We ran GFN1-xTB (tight binding) on 4H-silicon carbide (P63mc starting geometry (form 2)) and found that its E − E(R3m) is 4.20 meV per atom.

We ran r²SCAN on InN (indium nitride) (P63/mmc, no. 194) and found that its E − E(R3m) is 348.5 meV per atom.

When wurtzite mercury sulfide is calculated with PET-OMAD-S (machine-learned potential), the E − E(R3m) is -0.26 meV per atom.

When orthorhombic ZnSnN2 (Pna21) is calculated with r²SCAN+rVV10 (remark: doubtful: it includes the strain energy of another functional's geometry), the E − E(R3m) is -120.2 meV per atom.